DFT results

tetragonal AuCuCs₂I₆ (I4/mmm); r²SCAN+rVV10; m* of holes parallel to the (001) plane: 0.25 m_0; hole effective mass along the c axis: 2.7 m_0
monoclinic ScSeS (C2/m); r²SCAN + spin-orbit coupling; VB spin splitting: 0.00 meV; coefficient α of the SOC-induced valence-band spin splitting: 0.00 eV Å; spin splitting of the conduction band: 0.00 meV; coefficient α of the linear-in-k spin splitting in the conduction band: 0.00 eV Å
rhombohedral ordered ScTe₀.₅S₀.₅ (R3m); DFT-r2SCAN; Sc 3d PDOS at E_F (states/eV/Sc atom): 0.21; Te 5s PDOS at E_F (states/eV/Te atom): 0.001; Te 5p PDOS at E_F (states/eV/Te atom): 0.012; S 3p PDOS at E_F (states/eV/S atom): 0.009
CuMnTaO6 (P42nm); r²SCAN+U shifted to the HSE06 gap; calculated excess of the optical onset over the energy gap: 0.29 eV; photon energy hν at the 10 per micron onset of direct absorption: 2.30 eV; α at 589 nm (direct transitions only): 0.53 per μm; theoretical maximum power conversion efficiency of a 0.5 μm thick solar cell from direct absorption: 17.9 %
trigonal Ag₂Cs₃F₉ (P3̄m1); DFT-r2SCAN; Bader volume averaged over Cs sites: 33.1 Å³; Bader volume averaged over Ag sites: 12.5 Å³; Bader volume averaged over F sites: 15.4 Å³
In3ZrSe6 (P21/m); r²SCAN+rVV10; V_zz(Zr): 4.11 ×10²¹ V/m²; asymmetry parameter η of the Zr EFG tensor: 0.26; absolute value of the nuclear quadrupole coupling constant of zirconium: 17.5 MHz; max. NQR freq. (Zr): 5.18 MHz
monoclinic GeF₂ (C2/c); r²SCAN+rVV10 shifted to the HSE06 gap; long-wavelength limit of the optical refractive index n_∞: 1.73; clamped-ion dielectric permittivity ε(∞): 2.99; refractive index at 589 nm: 1.76; long-wavelength refractive-index anisotropy: 0.100; Δn at 589 nm: 0.117; Abbe's number: 30
orthorhombic Zn₂O₃H₃Cl (Pnma); r²SCAN shifted to the HSE06 gap; real part of the refractive index for E ∥ a at 589 nm: 1.73; real part of the refractive index for E ∥ b at 589 nm: 1.72; index of refraction along c at a wavelength of 589 nm: 1.72
tetragonal Cu₃Sr₂BaO₆ (P4/mmm); r²SCAN+U; transport spin polarisation: 36 %
rhombohedral RbIF₂ (R3̄m); DFT-r2SCAN; mean Bader charge on rubidium atoms: 0.92 e; mean Bader charge on iodine atoms: 0.55 e; mean Bader charge on fluorine atoms: -0.74 e
rhombohedral BaCo₃V₂O₁₀H₂ (R3̄m); r²SCAN+U; Bader volume averaged over Ba sites: 25.6 Å³; Bader volume averaged over Co sites: 8.9 Å³; Bader volume averaged over V sites: 7.5 Å³; Bader volume averaged over O sites: 14.3 Å³; Bader volume averaged over H sites: 1.4 Å³
orthorhombic Al₂ZnY (Cmcm); DFT-r2SCAN; number of electrons in occupied 4d states per Y atom: 2.4; Y 4d-band center vs. E_F (occupied states): -2.30 eV; number of electrons in occupied 3d states per Zn atom: 9.9; Zn 3d-band center vs. E_F (occupied states): -8.01 eV; number of electrons in occupied 3p states per Al atom: 2.5; Al 3p-band center vs. E_F (occupied states): -3.19 eV
hexagonal Fe₃YSi₂ (P6₃/mmc); DFT-r2SCAN; magnetic moment on the yttrium atom: -0.10 Bohr magnetons; magnetic moment on the silicon atom: -0.05 Bohr magnetons
monoclinic ordered KTe₀.₅S₁.₅ (P2₁/c); r²SCAN+rVV10; occupied S 3p band center relative to the valence band maximum: -1.21 eV
tetragonal CuCaN (P4/mmm); DFT-r2SCAN; plasma frequency ω_p: 1.61 eV; Fermi-surface rms average of v_F: 3.17 ×10⁵ m/s; electrical resistivity times electron MFP: 64.6 ×10⁻¹⁶ Ω m²; minimum plasma frequency: 1.00 eV; ω_p,max: 2.41 eV; ρλ product along the best axis: 32.6 ×10⁻¹⁶ Ω m²
triclinic C₂₀H₁₄CdN₁₆S₂ (P1̄); r²SCAN+rVV10; Bader volume averaged over Cd sites: 15.0 Å³; Bader volume averaged over C sites: 9.0 Å³; Bader volume averaged over N sites: 14.3 Å³; Bader volume averaged over H sites: 5.4 Å³; Bader volume averaged over S sites: 31.6 Å³